First-principles data

HSE06 with spin–orbit coupling predicts that the GaAs₁₋ₓPₓ (x = 0.5)–In₀.₁₂₅Al₀.₁₂₅Ga₀.₇₅P heterointerface on a (001) AlP substrate has a CBM of In₀.₁₂₅Al₀.₁₂₅Ga₀.₇₅P relative to GaAs₀.₅P₀.₅ of -0.094 eV, a VBM of GaAs₀.₅P₀.₅ relative to In₀.₁₂₅Al₀.₁₂₅Ga₀.₇₅P of 0.383 eV, a calculated bandgap of GaAs₀.₅P₀.₅ of 1.873 eV and a calculated bandgap of In₀.₁₂₅Al₀.₁₂₅Ga₀.₇₅P of 2.162 eV.

HSE06 with spin–orbit coupling gives the InₓGa₁₋ₓAs (x = 0.1875)–Ge₁₋ₓSnₓ (x = 0.03125) heterointerface on a (110) Ge substrate (remark: this method failed a lab check: barrier for electrons) a CBM of Ge₀.₉₆₈₇₅Sn₀.₀₃₁₂₅ relative to In₀.₁₈₇₅Ga₀.₈₁₂₅As of 0.056 eV.

HSE06 with spin–orbit coupling predicts that the GaAs₁₋ₓPₓ (x = 0.375)–AlAs₁₋ₓPₓ (x = 0.3125) heterointerface on a (001) AlAs₀.₆₈₇₅P₀.₃₁₂₅ substrate has a CBM of AlAs₀.₆₈₇₅P₀.₃₁₂₅ relative to GaAs₀.₆₂₅P₀.₃₇₅ of -0.304 eV, a VBM of GaAs₀.₆₂₅P₀.₃₇₅ relative to AlAs₀.₆₈₇₅P₀.₃₁₂₅ of 0.574 eV, a calculated bandgap of GaAs₀.₆₂₅P₀.₃₇₅ of 1.738 eV and a calculated bandgap of AlAs₀.₆₈₇₅P₀.₃₁₂₅ of 2.008 eV.

HSE06 with spin–orbit coupling predicts that the GaAs–Si₁₋ₓGeₓ (x = 0.96875) heterointerface on a (110) Ge substrate (remark: this method failed a lab check: barrier for electrons) has a CBM of Si₀.₀₃₁₂₅Ge₀.₉₆₈₇₅ relative to GaAs of -0.016 eV.